First-principles data

Within HSE06, substitutional carbon (C_O) near the interface in an amorphous SiO2-on-InGaZnO4 stack, both layers amorphous (2.5 Å into the a-InGaZnO4 from interface 2) (remark: one site in one model; one charge is only metastable; the glass itself may hold the carrier; includes a wider rearrangement of the stack; its depth differs with its charge; this method missed its lab check) is found to have a (0/-1) charge transition level above the VBM of amorphous InGaZnO4 of 2.87 eV.